First-principles data

At the PBEsol level, Cs4PF (Pmn21) (+4.5% biaxial strain in the (001) plane) shows a lattice parameter a of 5.933 Å, a b-axis length of 9.065 Å, a c lattice constant of 10.38 Å, a theoretical density of 3.459 g cm⁻³, a mean nearest-neighbor separation of 3.099 Å and a d_min(P–first shell) of 3.455 Å.

According to PBEsol, ordered LiTa0.5Nb0.5O3 (I4mm, No. 107) (biaxially strained by +1.5% in the (001) plane) has a lattice parameter a of 5.603 Å, a c lattice constant of 7.973 Å, a theoretical density of 5.091 g cm⁻³, a mean nearest-neighbor separation of 1.941 Å, a d_min(Li–first shell) of 2.091 Å and a d_max from Li to its first coordination shell of 2.091 Å.